| crystal | symmetry | functional | result |
|---|---|---|---|
| ErFe4Ge2 | Pnnm | r²SCAN | number of electrons in occupied 4p states per Ge atom 3.3; mean energy of the filled germanium 4p states measured from the Fermi level -3.53 eV |
| Ba2SrB6O12 | R-3c | r²SCAN | number of electrons in occupied 5p states per Ba atom 5.9; occupied Ba 5p band centre relative to the VBM -9.99 eV; number of electrons in occupied 2p states per B atom 1.1; occupied B 2p band centre relative to the VBM -4.68 eV; number of electrons in occupied 2p states per O atom 5.0; occupied O 2p band centre relative to the VBM -2.63 eV |
| Ca3Au7Sn2Ge2 | Imm2 | r²SCAN | number of electrons in occupied 5d states per Au atom 9.7; mean energy of the filled gold 5d states measured from the Fermi level -4.87 eV; number of electrons in occupied 5s states per Sn atom 1.6; mean energy of the filled tin 5s states measured from the Fermi level -7.60 eV; number of electrons in occupied 5p states per Sn atom 3.1; mean energy of the filled tin 5p states measured from the Fermi level -3.43 eV |
| C22H32N2NiO10 | P1 | r2SCAN+rVV10 | number of electrons in occupied 2p states per C atom 2.7; occupied C 2p band centre relative to the VBM -5.34 eV; number of electrons in occupied 2p states per O atom 4.8; occupied O 2p band centre relative to the VBM -4.62 eV |
| RbNa3Ag2Bi2 | Pm | r2SCAN+rVV10 | number of electrons in occupied 4p states per Rb atom 6.0; occupied Rb 4p band centre relative to the VBM -11.68 eV; number of electrons in occupied 4d states per Ag atom 9.9; occupied Ag 4d band centre relative to the VBM -4.15 eV; number of electrons in occupied 6s states per Bi atom 1.8; occupied Bi 6s band centre relative to the VBM -10.01 eV |
| RhCu5Al6 | Cmmm | r²SCAN | number of electrons in occupied 4d states per Rh atom 8.6; mean energy of the filled rhodium 4d states measured from the Fermi level -3.61 eV; number of electrons in occupied 3d states per Cu atom 9.7; mean energy of the filled copper 3d states measured from the Fermi level -4.43 eV; number of electrons in occupied 3p states per Al atom 2.5; mean energy of the filled aluminum 3p states measured from the Fermi level -4.76 eV |
| Ca2LaSe3 | Immm | r2SCAN+rVV10 | number of electrons in occupied 5d states per La atom 2.2; number of electrons in occupied 4f states per La atom 0.2; mean energy of the filled lanthanum 4f states measured from the Fermi level -3.32 eV; number of electrons in occupied 4p states per Se atom 5.0; mean energy of the filled selenium 4p states measured from the Fermi level -4.35 eV |
| Cu2Sb-type MnAlGe | P4/nmm | r²SCAN | number of electrons in occupied 3d states per Mn atom 5.9; mean energy of the filled manganese 3d states measured from the Fermi level -2.45 eV; number of electrons in occupied 3p states per Al atom 2.0; mean energy of the filled aluminum 3p states measured from the Fermi level -4.91 eV; number of electrons in occupied 4s states per Ge atom 1.3; mean energy of the filled germanium 4s states measured from the Fermi level -9.46 eV |